DFT (r2SCAN) gives Zr2NH2 [P-3m1] a bulk modulus of 187 GPa.
r2SCAN+rVV10 gives Cr2Te2Se [R-3m] a volume of 23.8 Å³/atom.
DFT (r2SCAN) predicts that the calcium titanium tantalum nitride Ca4Ti2Ta3N9 [P-3m1] has a net moment of 0.00 μB/atom.
DFT (r2SCAN) gives the sodium lead nickel oxide Na2PbNiO4 [C2/c] a shear modulus of 57 GPa and a Young's modulus of 143 GPa.
When NdN (NaCl type, Fm-3m) is measured, the saturation moment per atom is 1.55 μB (0 K). optB86b-vdW predicts that NdN (neodymium mononitride) [R3m] (remark: 4f moments left out) has a net moment of 0.00 μB/atom.
Boltzmann equation in PET-MAD, on a structure that the potential relaxed and DFT didn't gives CdAs2 (cadmium diarsenide) [I4122] (temperature: 300) a share of the lattice thermal conductivity that is tunnelling between modes at 300 K by the Boltzmann equation in a learned potential of 2.70 %, a share of the heat-carrying phonons' scattering that is by four-phonon collisions at 300 K by the Boltzmann equation in a learned potential of 12.0 %, a free path beyond which half of the heat is carried at 300 K by the Boltzmann equation in a learned potential of 45.7 nm, a lattice thermal conductivity along a at 300 K by the Boltzmann equation in a learned potential of 2.53 W/(m K), a lattice thermal conductivity along b at 300 K by the Boltzmann equation in a learned potential of 2.53 W/(m K) and a lattice thermal conductivity along c at 300 K by the Boltzmann equation in a learned potential of 4.23 W/(m K).
r2SCANh gives InGa4Al5Sb8As2 [P2] a calculated band gap of 1.58 eV.
r2SCAN+rVV10 gives Mg2PdAgSnSb [Pmm2] a net moment of 0.00 μB/atom.
strained cells' levels (r2SCAN, without spin-orbit coupling) predicts that KSnSb [R3m] (temperature: 600, bands: hse06, carriers: electrons, doping: 19) has an electrons' deformation potential of 2.1 eV.
DFT (r2SCAN) gives the (211) surface of AgAl3 [Pm-3m] a work function of 4.26 eV.
hybrid DFT (HSE06) gives Ba4In8AsP7 [P3m1] a calculated band gap of 0.70 eV.
hybrid DFT (HSE06) predicts that CsKCdSiTe4 [C2/c] has a calculated band gap of 1.73 eV.